Calculated properties

Calculations on In<sub>7</sub>NP<sub>3</sub>As<sub>3</sub> (R3m, rhombohedral) with GGA-PBEsol (remark: without LO-TO splitting) yield a highest optical phonon frequency at Γ of 492 cm^-1. With PET-OMAD-S (machine-learned potential), we obtain for ordered RuGa<sub>0.5</sub>Al<sub>0.5</sub> (P4/mmm, tetragonal) (remark: without LO-TO splitting) a highest optical phonon frequency at Γ of 326 cm^-1. With HISS+SOC, we obtain for NiCuTe (F-43m, cubic) (-3% biaxial strain parallel to (001)) (remark: without LO-TO splitting) a highest optical phonon frequency at Γ of 234 cm^-1. Calculations on Hf<sub>3</sub>S<sub>3</sub>Se<sub>2</sub>Te (P3m1, trigonal) with rVV10 (remark: without LO-TO splitting) yield a highest optical phonon frequency at Γ of 303 cm^-1. Calculations on ordered Ge<sub>0.625</sub>Si<sub>0.375</sub> (Cm, monoclinic) (+2% biaxial strain parallel to (010)) with r²SCAN (remark: without LO-TO splitting) yield a highest optical phonon frequency at Γ of 400 cm^-1. With PET-MAD-S 1.6 (machine-learned potential), we obtain for SrIrCuZn (R3m) (-1% uniaxial strain along [1-100]) (remark: without LO-TO splitting) a highest optical phonon frequency at Γ of 244 cm^-1. Calculations on CoPt<sub>3</sub>O<sub>6</sub> (Cmmm, orthorhombic) (P = 2 GPa) with GGA-PBEsol (remark: not the ground state; without LO-TO splitting) yield a highest optical phonon frequency at Γ of 735 cm^-1. Calculations on Ti4C5 (I4/m) with GFN1-xTB (tight binding) (remark: without LO-TO splitting) yield a highest optical phonon frequency at Γ of 512 cm^-1.